Simulation summary

Q: What does DFT (r2SCAN) give for Sr₂Ta₂O₅N in P4/mmm, tetragonal?
A: The formation enthalpy is -2.93 eV/atom.